Simulation summary

ordered Sn₀.₅Ge₀.₅O₂ (Cmmm) by HSE06 -> formation energy from the elements -1.64 eV per atom
BaTlSn₄ (P6/mmm) by r2SCAN+rVV10 -> formation energy from the elements -0.33 eV per atom
zinc-blende beryllium selenide (F-43m) by r2SCAN -> formation energy from the elements -0.94 eV per atom
AuTeSe (P2/c) by r2SCAN+rVV10 -> formation energy from the elements -0.06 eV per atom